Mg6In5Al [Immm] by r2SCAN → formation enthalpy -0.1 eV atom⁻¹
C8H24N4O20P4 [P-1] by r2SCAN + SOC → spin-splitting energy ΔE (VB) 0.00 meV, k-linear spin-splitting coefficient of the valence band 0.00 eV Å, spin splitting ΔCB 0.00 meV, spin-splitting strength α in the conduction band 0.00 eV Å
Y4CoGa [C2/c] by r2SCAN → Bader volume averaged over Y sites 22.0 Å³, Bader volume averaged over Co sites 29.2 Å³, Bader volume averaged over Ga sites 39.3 Å³
DyPdGe [Pmmn] by r2SCAN → formation enthalpy -1.1 eV atom⁻¹